First-principles data

Task: estimate the PBE0 result for AlBNAs (P6̄m2).
Answer: calculated Eg 1.65 eV